Calculated properties

reaction Ti(N(CH3)2)2Cl2* → Ti(CH3NCH2)(N(CH3)2)Cl2* + H* on Si-terminated C54-TiSi2(111) precovered with 3.7 N(CH3)2 per nm², 1.36 nm² surface supercell / harmonic transition-state theory on RPBE//rev-vdW-DF2 (remark: may be too fast, as any rise to the separated fragments isn't counted) / log10(reaction probability per collision from the gas) at 300 °C, site blocking by the layer ignored: -22.9
interstitial H near the SiO2/GaN interfaces on both polar faces, 1.8 Å into amorphous SiO2 from interface 1, Ga face (0001) of GaN against SiO2, bonded to 1 O at charge +1 and to 1 Si at charge -1 / TASK (remark: one site in one model; includes a wider rearrangement of the stack; its depth differs with its charge; the same calculation in HSE06 missed its lab check) / defect transition level (+1/-1) above EV of GaN: 1.90 eV
monoclinic HfO2(001) between TaN(001) electrodes, N atom (bonded to 5 Ta at 2.06 to 2.21 Å; 2.4 Å from the defect's centre; 2.1 Å into the electrode from the electrode's outer plane) at interstitial O (3.4 Å into the electrode from the electrode's outer plane) in a stack / r2SCAN (remark: one small model of the interface; the stack has a lower, rebuilt form; includes a wider rearrangement of the stack) / ground-state atoms-in-molecules (AIM) charge on N: -1.75 e
In-Zn-O in the amorphous phase (In:Zn at. ratio 1:3), In atom (bonded to 6 O; 3.32 Å from the defect) at an O vacancy holding one H (charge -1; as H on metal; the missing O was bonded to 1 In and 3 Zn; nearest metals In at 1.7 Å, Zn at 1.9 Å, Zn at 2.0 Å, Zn at 2.2 Å and Zn at 3.1 Å) / HSE06 on r2SCAN geometries (remark: such values missed their lab check, which had only other elements; a learned potential made the glass; it may ionize in a larger cell; metals trap two of the electrons, and in HSE06 such forms are almost never as stable as charge +1) / C_Q(¹¹⁵In): 143 MHz
antipolar Pbca Hf0.5Zr0.5O2 with a cation-site Sr fraction of 3.12% and O-site vacancy fractions of 1.56% compensating plus 1.56% uncompensated, stress-free, Zr16Hf15SrO62 SQS supercell, one configuration / PBEsol (remark: not checked against measurements) / ΔE relative to the polar Pca2_1 phase: -16.5 meV per formula unit
hydroxylated α-cristobalite SiO2(101) (single silanols, 4.9 OH/nm²), reaction O-SiHMe2* + NH3 → O-SiMe2(NH2)* + H2 (co-reactant's ligand exchange; following O-H* + SiH2Me2 → O-SiHMe2* + H2; the grafted Si is bonded to one O of the surface), 1.63 nm² surface cell / transition-state theory on RPBE//r2SCAN+rVV10 (remark: r2SCAN+rVV10 missed its lab check on barriers) / log10 surface reaction rate constant (s⁻¹, from the adsorbed state, 300 °C): -2.2 / log10 surface reaction rate constant (s⁻¹, from the adsorbed state, 400 °C): -0.3
Zn2SiO4 glass, reaction Si-O + HCl → Si-Cl + H-O of one molecule with one Si-O bond, at one typical 1.61 Å bond of the attacked SiO4 unit, leaving O shared by 1 Si and 2 Zn, its other bonds at 108° and 143° to this one / r2SCAN on r2SCAN+rVV10 geometries (remark: the same calculation in r2SCAN+rVV10 missed its lab check on reaction energies; a learned potential made the glass; other bonds change too; the search is unsure in glasses with a metal; the molecule falls apart with no barrier; the attacked bond doesn't fully break; includes a lasting rearrangement of the glass) / energy of reaction from the separated gas molecule and glass, negative when energetically favored: 1.27 eV
Ir(111), with a quarter layer of O in fcc hollows (2×2), C atom (bonded to 2 H and 2 C; one of 2 alike) of intact adsorbed BuSH, coverage 0.98 per nm² / RPBE ΔSCF on r2SCAN+rVV10 geometries (remark: not checked against measurements; the hole is probably overscreened in this small cell) / core-level C 1s binding-energy shift (relative to C bonded to 2 H and 2 C in gaseous BuSH, the lower in binding energy of 2 such, after adding the adsorbate-free surface's work function): -0.65 eV
beta-Ga2O3 (C2/m), Mo at the Ga position (MoGa), charge 0, spin 3/2, on the Ga site with 6 O at a mean 2.00 Å, about Cs symmetry, nucleus: Mo with 6 O at 2.06 to 2.13 Å, part of the defect and with the most spin / HSE06 / N↑ − N↓ in the atom's Voronoi cell: 2.453 electrons / spin-up minus spin-down s occupation in the atom's PAW sphere: 0.010 electrons / PAW-sphere p spin population of the atom: -0.003 electrons / Nd↑ − Nd↓ in the atom's PAW sphere: 2.192 electrons / f component of the site's PAW-sphere spin magnetisation: 0.002 electrons
reaction Si2H6* → 2 SiH3* on Ru/Si-terminated CsCl-type RuSi(110) precovered with 7.2 Cl per nm², 0.97 nm² surface supercell / harmonic transition-state theory on rev-vdW-DF2 (remark: this method missed its lab check on clean surfaces' barriers; the surface itself rearranges; the layer rearranges into a higher form than its reference, and a lower one may exist) / log10 of the rate constant of the forward reaction in s⁻¹ at 200 °C: 4.9 / log10 of the rate constant of the forward reaction in s⁻¹ at 300 °C: 6.2 / log10 of the rate constant of the forward reaction in s⁻¹ at 400 °C: 7.2 / log10 kb (s⁻¹ per site, unit coverages) at 300 °C: 7.3
amorphous 1:3:6 indium-gallium-zinc oxide, 13 non-hydroxyl O atoms (those within 4 Å of the defect) at interstitial H (charge +1; as a hydroxyl; nearest metals Zn at 2.2 Å, Zn at 2.4 Å, Ga at 2.4 Å, In at 2.7 Å and Zn at 2.8 Å) / r2SCAN (remark: not checked against measurements; a learned potential made the glass; without the cell's charged background, about 0.2 eV higher per unit of positive charge) / mean O 1s binding energy shift in the initial-state approximation, relative to the same atoms without the defect: 0.13 eV
SrTiO3 glass, reaction Sr-O + NH3 → Sr-NH2 + H-O of one molecule with one Sr-O bond, lowest located in a site search for this bond type / rev-vdW-DF2 on r2SCAN+rVV10 geometries (remark: barely checked against measurements; a learned potential made the glass; probably about 0.2 eV too low, to judge by coupled cluster on molecules; the search is unsure in glasses with a metal; the attacked bond doesn't fully break) / transition-state energy relative to the gas-phase molecule and pristine glass: 0.35 eV
bare Rh(111) substrate, ordered monolayer of the thiol C12H23F3S (R-SH → RS* + ½ H2, R = 12,12,12-trifluorododecyl), 1-molecule cell, 3.22 molecules/nm² / optB88-vdW on rev-vdW-DF2 geometries (remark: this kind of calculation missed its lab check; such changes were mostly too negative; noisy by about 0.05 eV) / Φ_coated − Φ_uncoated: -0.25 eV
thermal (plasma-free) ALD of W on the (110) face of tungsten with each W((CH3)3CN)2(N(CH3)2)2 dose followed by a dose of Zn(C2H5)2, doses: 10 Pa for 2 s then 100 Pa for 10 s, with 5 s purges / a mean-field microkinetic model on r2SCAN+rVV10//rev-vdW-DF2 (worse than guessing on published processes) (remark: this model missed its lab check; the model has no sink for the precursor's carbon, so any that stays limits growth; no growth of W, with solid C favoured; that may be false, as this functional puts deposition too far uphill) / net W loading per cycle at T = 300 °C: 0.00 atoms/nm² / net W loading per cycle at T = 400 °C: 0.00 atoms/nm²
Ge(111) with a single hydrogen atom chemisorbed on each first-layer germanium atom, etch step (*Ge)SiH3 + HCl(g) → *GeH + SiH3Cl(g) (HCl breaking the last Si-Ge back bond), 1.25 nm² supercell / HSE06-D3(BJ)//r2SCAN+rVV10 (remark: its k-points omit Γ, so the gap may be too wide) / bottom of the slab's unoccupied states relative to vacuum at the end of the step, with any evolved gas removed: -3.05 eV
Al(CH3CH(CH2)CH3)3 adsorbed on Al-terminated θ-CuAl2(001) precovered with 7.1 Cl per nm², 1.83 nm² surface supercell / r2SCAN+rVV10//rev-vdW-DF2 (remark: a rough estimate, and no saddle; the path's top lies elsewhere) / adlayer penetration energy, referenced to the gas-phase molecule: 0.54 eV
an antiparallel bilayer of MgBr2 on HfSe2 in AbC AcB stacking, sites lettered from the bottom, anions in capitals, strained to a common lattice / LDA (remark: not checked against measurements) / spacing of the atomic planes bounding the van der Waals gap: 3.058 Å / out-of-plane potential difference (top minus bottom, in vacuum): 164.7 mV / interlayer shear mode frequency in the rigid-layer approximation: 15.3 cm^-1 / wavenumber of the rigid-layer breathing mode: 30.8 cm^-1
monoclinic O2Zr, Au at the Zr position (AuZr), net magnetization 1 μB (q = 0), 0 μB (q = -1) / r2SCAN (remark: one charge is never the lowest (negative U); from an extrapolated curve; such barriers missed their lab check, and real ones can be far lower) / classical electron capture barrier at charge 0 from the configuration coordinate diagram: 1.03 eV / ΔEb for e⁻ capture (Marcus), initial charge state 0: 1.50 eV
ZnInGaO4 (R3m), V on In's site, ordered model, charge +1, 1 unpaired electron, no free-carrier scattering, 1e20 defects/cm³, 300 K, relaxation-time approximation / r2SCAN + T-matrix and Boltzmann transport (remark: this method missed its lab check on dopants that give free carriers; the defect's scattering is probably a little low; leaves out scattering by the defect's spin or reorientation; the change in the bonds probably reaches beyond the atoms calculated; the real, disordered material conducts heat much less well) / phonon frequency at 50% cumulative lattice thermal conductivity: 1.5 THz / phonon MFP Λ at κ_cum/κL = 50%: 210 nm
missing As atom near the interface of Al2O3 on In0.5Ga0.5As(001) terminated by cations, at 2.0 Å into In0.5Ga0.5As off interface 1, the cation-terminated In0.5Ga0.5As (001) upper face bordering Al2O3, with bonds to 2 Ga and 2 In / HSE06 (remark: one site in one model; one charge is only metastable; includes a wider rearrangement of the stack; not converged with the cell's size; this method missed its lab check; includes rebonding) / configuration-coordinate difference ΔQ between the -1 and -3 charge states: 40.0 amu^½ Å
hydrogenated amorphous silicon, with 10% H (modelled as H12Si108), reaction Si-H + CH3OH → Si-OCH3 + H2 of one molecule with one Si-H bond, at one 1.5 Å bond picked for a low transition state, with the attacked Si bonded to H at 1.50, Si at 2.35, Si at 2.45 and Si at 2.49 Å, and the leaving H to 1 Si / r2SCAN+rVV10 (remark: a learned potential made the glass; some cells of the glass have a lower form; counted from a lower form of the glass) / zero-point contribution to the precursor-state energy (referenced to the gas-phase molecule and pristine glass): 0.04 eV / ZPE correction to the reaction energy (relative to the free gas and the empty glass, by-product removed to the gas phase): -0.17 eV
dmap adsorbed on Ni/Si-terminated NiSi(111) precovered with 13.0 Si per nm², 1.54 nm² cell, dmap: 1-dimethylamino-2-propoxide / RPBE//rev-vdW-DF2 (remark: the same calculation in rev-vdW-DF2 missed its lab check on clean surfaces; the search may have missed a lower arrangement of the layer) / formation energy w.r.t. CH4(g) + H2O(g) + NH3(g) + H2(g): 5.26 eV
Al2O3 on GaN(0001), N atom (bonded to 1 N at 1.26 Å and 2 Ga at 2.01 to 2.11 Å; 1.6 Å from the defect's centre; 4.6 Å into the GaN from the interface at the Ga face (0001) of GaN) at a Ga vacancy (charge +3; 6.1 Å into the GaN from the interface at the Ga face (0001) of GaN) in a stack / r2SCAN ΔSCF on HSE06 geometries (remark: atoms' shifts narrowly missed their lab check; one small model of the interface; the glass has partly ordered; atoms move off their sites) / N 1s CLS vs. the mean BE in the defect-free GaN interior: 2.68 eV
β-Si3N4(0001) with 6.0 NH2 and 6.0 NH per nm², after adding 5.3 HCl per nm², one impact of a neutral 25 eV Ar atom, incident along the normal, on a line that passes 1.56 Å from Cl 2.5 Å above the top and 0.60 Å from H 0.7 Å above the top, slab at 0 K, depths below the host's highest atom, negative above it / r2SCAN molecular dynamics (remark: one trajectory, not a mean) / potential energy change at 39 fs: 2.15 eV / potential energy change at 46 fs: 4.64 eV / potential energy change at 71 fs: 11.91 eV / potential energy change at 72.4 fs: 12.20 eV / potential energy change at 206.8 fs: 11.19 eV / potential energy change at 329 fs: 8.73 eV